Relaxed structures from a DFT study of a free-standing (100) film of 6 cation layers cut from β (C2/m) Ga2O3; indexed on a 12.2 × 3.0 × 5.8 Å cell, 2×1 cell, with 4 H2O taken up on each face per 35 Å² cell

They can include metastable forms, forms that only their symmetry keeps from distorting, and reference structures, such as a clean host or a free molecule. Many lattices were held, and may come from another functional. Learned potentials proposed many of the starting structures, and made any amorphous part.

A film (24 Ga, 16 H and 44 O atoms), relaxed in r2SCAN+rVV10:
84
Lattice="6.0842 0 0 0 5.8131 0 0 0 35.8" pbc="T T F"
H 5.688 0.366 7
H 4.314 5.63 7.546
O 2.643 0.028 7.612
H 3.411 3.275 7.639
O 5.3 5.628 7.689
H 2.602 0.992 7.828
H 5.971 3.93 7.879
H 1.15 2.951 7.956
O 0.156 3.009 8.104
O 2.823 2.714 8.153
H 2.176 5.377 8.326
H 4.795 1.097 9.048
O 4.646 1.405 9.968
O 1.499 1.646 10.113
Ga 2.969 2.957 10.062
O 4.566 4.081 10.081
O 1.525 4.306 10.085
Ga 0.068 2.961 10.169
Ga 1.52 0.067 11.042
Ga 4.574 5.64 11.057
O 3.062 0.019 12.054
O 3.065 2.842 12.063
O 6.08 2.852 12.11
O 6.079 5.811 12.073
Ga 1.544 2.869 13.115
Ga 4.559 2.858 13.145
O 1.535 4.464 14.044
Ga 0.007 5.672 13.993
Ga 3.048 5.683 13.986
O 1.532 1.281 14.123
O 4.567 1.276 14.143
O 4.564 4.465 14.052
O 0.01 0.102 15.968
O 3.046 0.106 15.971
Ga 1.529 1.513 16.124
Ga 4.569 1.511 16.13
O 0.006 2.717 16.058
O 3.049 2.72 16.058
Ga 3.047 4.326 16.949
Ga 0.007 4.323 16.951
O 1.527 4.367 17.987
O 4.569 4.367 17.986
O 1.527 1.372 18.059
O 4.569 1.371 18.061
Ga 0.006 1.412 19.095
Ga 3.047 1.412 19.097
Ga 1.527 4.225 19.921
Ga 4.569 4.221 19.918
O 0.008 3.017 19.988
O 3.046 3.018 19.988
O 0.01 5.634 20.076
O 3.047 5.633 20.079
O 1.526 4.46 21.916
O 4.575 4.458 21.91
O 1.53 1.266 22.028
O 4.571 1.283 21.978
Ga 3.06 0.059 22.058
Ga 6.083 0.06 22.056
Ga 1.522 2.881 22.923
Ga 4.582 2.871 22.916
O 0.008 2.893 23.979
O 3.054 2.913 23.951
O 3.076 5.724 23.982
O 6.068 5.746 23.979
Ga 1.531 0.098 24.926
Ga 4.576 5.659 25.061
O 1.573 1.654 25.885
Ga 3.136 2.766 25.898
O 4.556 1.425 26.037
Ga 6.046 2.767 25.975
O 4.573 4.07 25.997
O 1.472 4.382 26.039
H 1.29 4.741 26.939
H 3.95 0.375 27.752
O 0.279 2.705 27.883
O 2.93 3.01 27.914
H 0.551 1.035 28.117
H 1.953 2.948 28.112
H 3.219 3.943 28.105
O 0.778 0.079 28.292
H 5.605 3.009 28.392
O 3.611 5.602 28.453
H 2.716 0.119 28.644
H 0.033 5.55 28.8

A film (24 Ga, 16 H and 44 O atoms), relaxed in r2SCAN+rVV10:
84
Lattice="6.0842 0 0 0 5.8131 0 0 0 35.8" pbc="T T F"
H 1.783 5.788 7.019
H 4.431 0.244 7.337
O 5.399 0.206 7.45
H 3.425 2.63 7.628
O 2.497 5.753 7.667
H 5.951 1.853 7.892
H 2.605 4.779 7.862
H 1.151 2.84 7.962
O 0.157 2.77 8.125
O 2.759 3.09 8.147
H 5.485 5.326 8.124
H 1.812 0.999 9.081
O 1.606 1.352 9.977
O 4.567 1.683 10.023
O 4.578 4.318 10.008
Ga 3.092 2.987 10.057
Ga 5.995 2.992 10.134
O 1.48 4.096 10.152
Ga 4.564 0.094 10.959
Ga 1.528 5.652 11.11
O 6.063 0.029 12.044
O 3.077 0.003 12.051
O 0.001 2.829 12.078
O 3.045 2.849 12.051
Ga 1.532 2.859 13.106
Ga 4.556 2.872 13.112
O 1.524 4.477 13.996
Ga 3.056 5.679 13.973
Ga 6.079 5.683 13.968
O 1.528 1.281 14.114
O 4.564 1.285 14.12
O 4.569 4.458 14.051
O 0.006 0.106 15.95
O 3.043 0.105 15.952
O 0.006 2.721 16.043
O 3.043 2.723 16.042
Ga 1.525 1.512 16.109
Ga 4.566 1.518 16.11
Ga 0.004 4.328 16.933
Ga 3.045 4.327 16.936
O 1.525 1.373 18.043
O 4.566 1.374 18.042
O 1.524 4.371 17.971
O 4.567 4.37 17.971
Ga 0.003 1.415 19.078
Ga 3.045 1.414 19.08
Ga 1.524 4.228 19.905
Ga 4.567 4.223 19.903
O 0.005 3.019 19.971
O 3.044 3.02 19.97
O 0.006 5.637 20.061
O 3.044 5.636 20.063
O 1.523 4.461 21.9
O 4.572 4.459 21.894
Ga 3.056 0.061 22.042
Ga 6.08 0.063 22.04
O 1.527 1.268 22.014
O 4.567 1.285 21.963
Ga 1.519 2.883 22.91
Ga 4.578 2.872 22.902
O 3.051 2.915 23.937
O 0.005 2.894 23.964
O 3.072 5.726 23.967
O 6.063 5.747 23.964
Ga 1.527 0.1 24.91
Ga 4.572 5.659 25.045
O 1.569 1.655 25.87
Ga 3.133 2.766 25.883
O 4.552 1.426 26.022
Ga 6.042 2.769 25.96
O 4.569 4.071 25.982
O 1.467 4.383 26.023
H 1.284 4.744 26.923
H 3.943 0.379 27.734
O 0.274 2.707 27.868
O 2.925 3.013 27.899
H 0.544 1.038 28.101
H 1.948 2.951 28.096
H 3.213 3.946 28.087
O 0.77 0.081 28.275
H 5.6 3.012 28.376
O 3.603 5.605 28.434
H 2.708 0.123 28.624
H 0.024 5.552 28.781
